Q: What does LAK give for L12 TiAl3 (space group Pm-3m) (remark: doubtful: it includes the strain energy of another functional's geometry)?
A: The formation energy from the elements is -0.41 eV per atom.
As measured, TiAl3 (I4/mmm) has a formation enthalpy of -34 kcal/mol.

Q: What does rev-vdW-DF2 give for MnCl2 (space group C2/m, no. 12) (+2.4% biaxial strain in the (001) plane)?
A: The volume is 22.9 Å³/atom.

Task: estimate the GFN1-xTB (tight binding) result for a 2D slab of MoSSe.
Answer: average two-dimensional elastic modulus E_2D 76.31 N/m

Task: estimate the r2SCAN result for W3GeSi5 (space group Fmm2, no. 42) (remark: doubtful: it includes the strain energy of another functional's geometry).
Answer: formation energy from the elements -0.22 eV per atom

Task: estimate the PBEsol result for ZrTi2PdSi4 (space group Pm) (+3% uniaxial strain along [010], other dimensions held).
Answer: average nearest-neighbor distance 2.502 Å, minimum first-shell coordination distance d_min of Ti 2.528 Å and longest Ti bond length in the first coordination shell 2.788 Å

Q: What does PBEsol give for Co15Al4 (space group P4/mmm) (-3% biaxial strain in the (001) plane, other dimensions held)?
A: The magnetic moment is 1.02 μ_B/atom.

Task: estimate the optB88-vdW result for body-centered cubic Na.
Answer: near-Fermi-level density of states (DOS, window half-width ≈ 0.2 eV) 0.447 states/eV per atom and average band velocity magnitude at E_F 10.99 10⁵ m/s

Q: What does LDA give for a sheet of CdO (+1.2% biaxial strain in its plane)?
A: The E_vac − E_F is 4.64 eV.

Task: estimate the PBEsol result for HgMgS2 (space group R3m, no. 160).
Answer: average electron effective mass 0.10 m_0

Q: What does LDA give for In2GaSe3 (space group P-3m1) (on the lattice of In2GaTe3) (remark: doubtful)?
A: The near-Fermi-level density of states (DOS, window half-width ≈ 0.2 eV) is 0.432 states/eV per atom.

Task: estimate the optB88-vdW result for AgZr (space group Pm-3m, no. 221) (remark: doubtful: it includes the strain energy of another functional's geometry).
Answer: formation energy from the elements 0.01 eV per atom

Q: What does PBEsol give for MgCd2S3 (space group P3m1, no. 156) (+1.2% biaxial strain in the (0001) plane)?
A: The average electron effective mass is 0.16 m_0.